DFT (PBEsol) predicts that NbVN2 in Pmm2 (1 + 1 superlattice) has a transverse speed of sound in a polycrystal of 5.692 km/s and an elastic Debye temperature of 883.0 K.
MACE-MPA-0 (machine-learned potential) gives cubic ordered Ni₂Sn₀.₅Si₀.₅O₄ in F4̄3m, no. 216 a transverse speed of sound in a polycrystal of 3.542 km/s and an elastic Debye temperature of 537.4 K.